DFT results

crystal	space group	method	bulk modulus [GPa]
Zr5Sb3	Pnma	DFT (r2SCAN)	114
ZrSc2Sb3	I4/mmm	r²SCAN+rVV10	82
Cu2Ni3	R-3m	DFT (r2SCAN)	194
BiRhSm	Pnma	DFT (r2SCAN)	103
AlGaCuMg3Y3	P-6	DFT (r2SCAN)	63
CaCu(SeO3)2 (calcium copper selenite)	C2/c	DFT (r2SCAN)	57
Zr2TiPd4As4	Pm	DFT (r2SCAN)	135
Al7CuLaCa	P4mm	DFT (r2SCAN)	73
Sn4Pd4Ba3	Immm	DFT (r2SCAN)	59
TaCoZn	Cmcm	DFT (r2SCAN)	209
Sc2MnTeO8	Cmmm	r²SCAN+U	188
CrB6H16	P-1	r²SCAN+rVV10	12
TcRb2I4Br2	C2/m	r²SCAN+rVV10	15
Ga2Pt4HfSc	P-6m2	DFT (r2SCAN)	180
C14H14MnN2O5S2	C2/c	r²SCAN+rVV10	18
MgIn2GeN4	I-42m	DFT (r2SCAN)	149